First-principles data

Task: estimate the r²SCAN result for intermetallic Ru<sub>2</sub>CuAl<sub>3</sub>(100) (P4/nmm) (8.5 Å film).
Answer: work function Φ 4.9 eV

Task: estimate the BEEF-vdW result for intermetallic AgCu<sub>5</sub>(010) (Cmmm) (10.9 Å film).
Answer: DOS near E<sub>F</sub> (about ±0.2 eV) 0.264 states/eV per atom